DFT results

formula & space group & system & theory & remark & result & observed \\
\hline
NbAs2 & C2/m, monoclinic & - & r²SCAN+rVV10 & - & net magnetic moment 0.0 μB per atom & - \\
Si: silicon with 1 B and 1 Sb added, and 4 Si removed, structure 0d8457 & - & - & r²SCAN & - & energy from the start -2.12 eV & - \\
LaPd2Al3 & P6/mmm & - & r²SCAN & - & net magnetic moment 0.0 μB per atom & - \\
RaSrNi2Si2 & C2221 & - & r²SCAN & - & net magnetic moment 0.0 μB per atom & - \\
Zr4N5 & C2/m, monoclinic & - & r²SCAN & - & volume 13 Å³ per atom & - \\
wurtzite CuI & - & - & HSE & - & calculated least direct gap 2.76 eV & CuI (F-43m): band gap 2.95 eV (298 K) \\
ThZrSn & I4/mmm & (001) surface & RPBE & - & adsorption energy of N by RPBE -1.32 eV & - \\
GaRu2Ge & P2_1, monoclinic & - & r²SCAN & - & formation energy -0.3 eV per atom & - \\
ZrAsSe & P4/nmm, tetragonal & - & r²SCAN+rVV10 & - & net magnetic moment 0.0 μB per atom & - \\
Ga2CaO4 & Cmcm, orthorhombic & V(O) defect & r²SCAN, against HSE06's band edges & - & defect's donor level, below the conduction-band bottom 0.72 eV; defect's acceptor level, above the valence-band top 4.36 eV; defect's deepest level, from the nearer band edge 0.72 eV & - \\
Ni2MgEr2 & P4/mbm, tetragonal & - & r²SCAN & 4f moments left out & net magnetic moment 0.0 μB per atom & - \\
10^19 cm⁻³ Si in AlGaN with 30% Al, grown at 750 °C and Δμ(N) = −1 eV & - & - & r²SCAN (Freysoldt) & - & log10 of the free electrons per cm³ 18.99; supersaturation of the donor 0.490 eV & - \\